Simulation summary

Q: What does DFT-PBEsol give for C substituting for N in Zn4P6N12Se (I-43m) (1 in 24)?
A: The computed widest DOS gap near the Fermi level E$_F$ is 2.999 eV and the computed energy of the lowest unoccupied state relative to the highest occupied state is 0.812 eV.

Task: estimate the hybrid DFT (HSE06) result for the point defect V$_\text{O}^{0}$ (next to 1 Cd, 3 Mg and 2 Zn) in ZnCdMg$_2$O$_4$ (#123) (32-atom cell).
Answer: computed widest DOS gap near the Fermi level E$_F$ 2.206 eV and computed energy of the lowest unoccupied state relative to the highest occupied state 2.206 eV

Task: estimate the DFT-PBEsol result for the point defect Hf$_\text{Sn}$ in stannite CZTS (1 in 4).
Answer: computed widest DOS gap near the Fermi level E$_F$ 0.255 eV and computed energy of the lowest unoccupied state relative to the highest occupied state 0.255 eV

Task: estimate the MS2 result for a neutral Al-on-In antisite in InAl2BN4 (P-42m) (32-atom cell).
Answer: computed widest DOS gap near the Fermi level E$_F$ 2.525 eV and computed energy of the lowest unoccupied state relative to the highest occupied state 2.525 eV

Q: What does DFT (r2SCAN) give for the point defect Si$_\text{P}$ (site 1 of 5) in Ga$_5$In$_3$P$_8$ (#38) (1 in 16)?
A: The computed widest DOS gap near the Fermi level E$_F$ is 1.052 eV and the computed energy of the lowest unoccupied state relative to the highest occupied state is 0.000 eV.

Task: estimate the DD-RSH-CAM result for the point defect Zn$_\text{Ga}$ in Al$_2$GaInO$_6$ (#160) (1 in 4).
Answer: computed widest DOS gap near the Fermi level E$_F$ 2.774 eV, computed energy of the lowest unoccupied state relative to the highest occupied state 2.676 eV, total spin moment per cell 1 μB and max. atomic spin moment m$_s$ 0.732 μB

Q: What does hybrid DFT (HSE06) give for YPS (#62)?
A: The computed widest DOS gap near the Fermi level E$_F$ is 0.906 eV and the computed energy of the lowest unoccupied state relative to the highest occupied state is 0.906 eV.

Q: What does DD-r2SCANH give for Co substituting for Ag (site 1 of 2) in Ag2W2O7 (P-1) (1 in 8) (remark: doubtful)?
A: The computed widest DOS gap near the Fermi level E$_F$ is 2.483 eV.

Task: estimate the DFT-PBEsol result for the point defect Eu$_\text{La}$ in monoclinic lanthanum tantalate (#14) (1 in 4).
Answer: computed widest DOS gap near the Fermi level E$_F$ 2.630 eV and computed energy of the lowest unoccupied state relative to the highest occupied state 0.175 eV

Task: estimate the DFT (r2SCAN) result for the point defect Bi$_\text{Mg}$ in MgKRbCl$_4$ (#107) (1 in 5).
Answer: computed widest DOS gap near the Fermi level E$_F$ 2.379 eV and computed energy of the lowest unoccupied state relative to the highest occupied state 1.363 eV

Task: estimate the hybrid DFT (HSE06) result for the point defect V$_\text{Ag}^{0}$ in Ga$_2$AgS$_3$I (#1) (35-atom cell).
Answer: computed widest DOS gap near the Fermi level E$_F$ 2.200 eV and computed energy of the lowest unoccupied state relative to the highest occupied state 0.000 eV

Q: What does hybrid DFT (HSE06) give for AlIn$_5$P$_4$Sb$_2$ (#25)?
A: The computed widest DOS gap near the Fermi level E$_F$ is 0.750 eV and the computed energy of the lowest unoccupied state relative to the highest occupied state is 0.750 eV.